Simulation summary

At the PET-OMAD-S (machine-learned potential) level, defect chalcopyrite cadmium gallium telluride shows a bulk modulus of 29 GPa. According to r2SCAN+SOC, WRu2 in I4/mmm has a density of states within about 0.2 eV of the Fermi energy of 1.168 states/eV per atom and an avg. Fermi velocity vF of 4.182 10⁵ m/s.